Computed values

CsHf3Bi4As (P6/mmm); r²SCAN; atomic volume: 33 Å³/atom
NbAsO$_4$ (No. 33); r²SCAN; atomic volume: 13 Å³/atom